Calculated properties

crystal  case  method  remark  result
Si(111) capped by a monolayer of Br, one on each topmost Si  etch step (*Si)2SiBr2 + HBr(g) → (*Si)SiBr3 + *SiH (HBr breaking the Si-Si back bond; once the site has reacted with 1 HBr), in-plane supercell area: 1.15 nm2  HSE06-D3(BJ)//r2SCAN+rVV10  not checked against measurements; includes the strain of a crowded layer  initial-state adsorption energy E_ads (negative values indicate binding) -0.28 eV
amorphous SiO2 slab terminated with OH at an areal density of 4.1 nm⁻²  etch step (*O)2SiF2 + COF2(g) → (*O)SiF3 + *OCOF (COF2 breaking the Si-O back bond; once the site has reacted with 1 HF), cleavage of the 1.61 Å bond of the Si initially coordinated by F at 1.57 and 1.58 Å and O at 1.59 and 1.61 Å, cell area 1.45 nm²  HSE06-D3(BJ)//r2SCAN+rVV10 with a CCSD(T) cluster correction  not checked against measurements; one patch of a glass that a learned potential made; one site of one small amorphous model; the surface is metastable, as it has a lower form  binding energy of the reactant to the surface (negative if bound) -0.53 eV; reaction energy ΔEr (product relative to isolated reactants) -0.55 eV